DFT results

amorphous HfO2 with 6.7 OH per nm², tetrakis(dimethylamido)hafnium adsorbed on a full inhibitor layer of dichlorodimethylsilane (bound by SiMe2Cl2 + H* → SiC2H6Cl* + HCl; 3.3 per nm²), 1.19 nm² cell / HSE06-D3(BJ)//r²SCAN+rVV10 (remark: not checked against measurements; one patch of a glass that a learned potential made) / energy of molecular adsorption, with negative values meaning bound: -0.78 eV